HSE06 run on arsenic dangling bond backed by one indium and two gallium atoms in the vicinity of the Al₂O₃/In₀.₅Ga₀.₅As(110) interface, 1.0 Å into the In₀.₅Ga₀.₅As from interface 2, lower (110) face of In₀.₅Ga₀.₅As against Al₂O₃ (remark: one site in one model; this method missed its lab check) finished: isotropic As-75 hyperfine coupling of the atom with the most spin (charge state 0) = 50.5 MHz